bare TiN(100), reaction Co(CO)3(NO) → O* + C3CoNO3*, 1.16 nm² cell, gas at 10 Pa; transition-state theory on r2SCAN+rVV10 (remark: this method missed its lab check on sticking probabilities; its electronic state is in doubt; other bonds change too); log10 of the reverse rate constant in s⁻¹ (250 °C) -1.6; log10 of the reaction probability per collision (250 °C) 0.0
bare Ru(10-10), reaction Hf(NMe2)4 → C8H23HfN4* + H* (by C-H scission; Hf(NMe2)4 = tetrakis(dimethylamido)hafnium) at a full inhibitor layer of aniline (bound by aniline → C6H6N* + ½ H2; 3.3 per nm²), less one molecule per cell,, 0.92 nm² cell, gas at 10 Pa; transition-state theory on r2SCAN+rVV10 (remark: not checked against measurements; r2SCAN+rVV10's magnetism here may be an artefact; with estimated vibrations); log10 of the reverse rate constant in s⁻¹ (250 °C) 5.5; log10 of the reaction probability per collision (250 °C) -3.1
bare Cu(111) surface, reaction Mn(iPr-amd)2 → Mn(iPr-amd)* + iPr-amd* (Mn(iPr-amd)2 = bis(N,N'-diisopropylacetamidinato)manganese), 1.48 nm² cell, gas at 10 Pa; transition-state theory on r2SCAN+rVV10 (remark: this method missed its lab check on sticking probabilities; from a constrained structure, not a true saddle; with estimated vibrations); log10 of the reverse rate constant in s⁻¹ (250 °C) 9.7
0.50 ML O/W(110) in the (2×1) phase (3-fold hollow sites), reaction C3H9Si* → CH3* + C2H6Si* at a full inhibitor layer of (dimethylamino)trimethylsilane (bound by SiMe3(NMe2) → SiC3H9* + C2H6N*; 1.2 per nm²), 1.70 nm² cell; transition-state theory on r2SCAN+rVV10 (remark: this method missed its lab check on layers' densities and losses; the products may lie far above their lowest places; with estimated vibrations); log10 of the reverse rate constant in s⁻¹ (250 °C) 0.6
a-HfO₂ with an OH site density of 6.7 sites/nm², reaction SiH3Cl → SiH3* + Cl*, 1.19 nm² cell, gas at 10 Pa; transition-state theory on HSE06-D3(BJ)//r2SCAN+rVV10 (remark: r2SCAN+rVV10 missed its lab check on sticking probabilities; a lower path may exist; an adduct forms first, over the path's highest saddle; one patch of a glass that a learned potential made; other bonds change too); log10 of the reverse rate constant in s⁻¹ (250 °C) 4.1
bare Mo(110) surface, reaction MoF6 → MoF6* (between the inhibitors) at a full inhibitor layer of trimethoxy(propyl)silane (bound by Si(nPr)(OMe)3 → SiC5H13O2* + CH2O* + ½ H2; 2.0 per nm²), 1.54 nm² cell, gas at 10 Pa; transition-state theory on r2SCAN+rVV10 (remark: not checked against measurements; from a constrained structure, not a true saddle; other bonds change too; the top may be a constrained point on the way into the layer; with estimated vibrations); log10 of the reverse rate constant in s⁻¹ (400 °C) -5.1